Compound  System  Functional  Remark  κ_L (300 K, defect mass perturbation only) [W/mK]  κ_L (300 K, defect IFC perturbation only) [W/mK]
zinc-blende carborundum  Pb at the Si position, defect conc. 1E20/cm³, charge 0  r2SCAN + T-matrix and Boltzmann transport  this method missed its lab check  170  361